Computed values

HISS gives Lu2Cu2SrPbS6 (Amm2) (-0.75% uniaxial strain along [100]) (remark: doubtful) an electron effective mass of 0.60 m0.